First-principles data

| formula | case | theory | remark | reaction energy (final less initial state) [eV] |
|---|---|---|---|---|
| a regular Ga-O bond near the interface of amorphous Al2O3 on amorphous InGaZnO4 | 2.3 Å into the amorphous InGaZnO4 from interface 1, total charge 0, reaction: among the atoms of Ga-O + HF, a step that breaks Ga-O and O-H and forms O-H | RPBE | one path at one site in one model; not checked against measurements | 0.00 |
| near-interface N-Ga3 dangling bond for Al2O3 on GaN(0001) | 1.1 Å into the GaN from interface 2, the N face, (000-1), of GaN against Al2O3, total charge 0, reaction: N• + H2 → N-H + H | LC-ωPBE | one path at one site in one model; the start was held apart, and is no minimum; the released atom ends up bonded, not free; not checked against measurements | -0.88 |
| near-interface N dangling bond with three Ga back bonds for Si3N4 on polar-oriented GaN | 0.9 Å into the GaN from interface 2, the N face, (000-1), of GaN against Si3N4, total charge 0, reaction: N• + H2 → N-H + H | HSE06 | one path at one site in one model; the released atom ends up bonded, not free; an end point may not be fully relaxed; the path dips below its end; not checked against measurements | -0.70 |
| non-defect O atom near the interface of a-InGaZnO4 with an a-HfO2 overlayer | 2.0 Å into the amorphous InGaZnO4 from interface 2, total charge +1, reaction: O-H → H on another O, sought towards the channel's middle | HSE06 | one path at one site in one model; may include a change elsewhere in the stack; not checked against measurements | -0.49 |